Calculated properties

| Crystal | Symmetry | Case | Method | Result |
|---|---|---|---|---|
| Mo7Fe | Im-3m | - | DFT-PBEsol | theoretical density 10.18 g/cm^3; mean distance to the closest neighbouring atom 2.681 Å; unit-cell parameter a 6.192 Å; mean bond length between the Fe site and its 8 nearest neighbours 2.681 Å |
| ordered Mg0.5Zn0.5O | P3m1 | -1.6% uniaxial strain parallel to [11-20] | rigid-ion Morse (force field) | atomic volume 11.8 Å³ per atom |
| Ti4TaC5 | R-3m | (0001) plane strained biaxially by +0.75% | GFN1-xTB (tight binding) | atomic volume 9.4 Å³ per atom |
| SnIn2Cu3Au3 | P3m1 | - | DFT-PBE | theoretical density 10.64 g/cm^3; mean distance to the closest neighbouring atom 2.664 Å; unit-cell parameter a 4.432 Å; unit-cell parameter c 10.36 Å; mean bond length between the Cu site and its 10 nearest neighbours 2.842 Å |